{"compound": "Tl2MgC2O6", "space_group": "R-3", "method": "r2SCAN+rVV10", "energy above hull [meV/atom]": 4, "cohesive energy [eV/atom]": 5.25, "density [g/cm³]": 5.85, "formation energy with spin-orbit coupling [eV/atom]": -1.673}
{"compound": "AlPrH6", "space_group": "R-3m", "method": "DFT-r2SCAN", "field gradient Vzz (Al) [×10²¹ V/m²]": -1.78, "field gradient's asymmetry (Al)": 0.00, "quadrupole coupling size (Al) [MHz]": 6.30, "highest NQR line (Al) [MHz]": 1.89, "field gradient Vzz (H) [×10²¹ V/m²]": 0.70, "field gradient's asymmetry (H)": 0.67}
{"compound": "ZnAg2Cu", "space_group": "Imm2", "method": "DFT-r2SCAN", "unscreened plasma energy of free electrons [eV]": 8.09, "least unscreened plasma energy over polarisations [eV]": 7.56, "plasmonic quality −ε1/ε2 at 633 nm": 5.4, "sunlight absorbed by an opaque piece [%]": 14, "daylight through a 10 nm film [%]": 51, "width of hyperbolic range [eV]": 0.00}
{"compound": "HfY3K3Se8", "space_group": "R-3m", "method": "DFT-HSE06", "calculated band gap [eV]": 2.35}
{"compound": "BaAgScSe3", "space_group": "Pnma", "method": "r2SCAN+rVV10", "volume [Å³/atom]": 25.4}
{"compound": "Ba4AuZn2", "space_group": "Cmcm", "method": "DFT-r2SCAN", "magnetisation [T]": 0.008, "spin polarisation at Fermi level [%]": -3}
{"compound": "LaSbS2Br2", "space_group": "P21/c", "method": "r2SCAN+rVV10", "bulk modulus [GPa]": 26}
{"compound": "ZrMg6Ca", "space_group": "P-6m2", "method": "DFT-r2SCAN", "unscreened plasma energy of free electrons [eV]": 3.14, "least unscreened plasma energy over polarisations [eV]": 2.74, "lowest plasmon [eV]": 11.52, "plasmonic quality −ε1/ε2 at 633 nm": 0.29, "sunlight absorbed by an opaque piece [%]": 36, "daylight through a 10 nm film [%]": 26}